First-principles data

orthorhombic Ga2InZnLa [#44] was studied in PBEsol+D3, where its average volume per atom equals 20 Å³ per atom.
Within hybrid DFT (HSE06), Zr6PtPd [Pm-3] is found to have a computed band-gap energy of 0.0 eV.
monoclinic SnCsF2Br [#8] ([010] axis strained uniaxially by +1.5%) was studied in DD-PBE0, where its computed lowest direct bandgap equals 5.126 eV.
Within DFT-PBEsol, cubic Hf3MgN4 [#221] (+2.4% [001]/[110] shear strain) is found to have a frequency of the lowest Γ-point optical mode (negative values denote imaginary frequencies) of 138.0 cm⁻¹.
Within PBEsol+D3(BJ), tetragonal Ga2GeSe [#122] (remark: doubtful) is found to have a hole effective mass mh* harmonically averaged over directions of 0.087 mₑ.
Within hybrid DFT (HSE06), rhombohedral BeCd4Te5 [#160] ([0001] axis strained uniaxially by +2%) is found to have a computed lowest direct bandgap of 1.618 eV.
Within rSCAN, LiZnSeCl [R3m] (remark: doubtful: it includes the strain energy of another functional's geometry) is found to have a formation energy from the elements of -1.4 eV per atom.
Within MACE-MPA-0 (machine-learned potential), rhombohedral PtRhO2 [#166] is found to have a largest normal-mode wavenumber at the simulation cell's Brillouin-zone center of 541.9 cm⁻¹.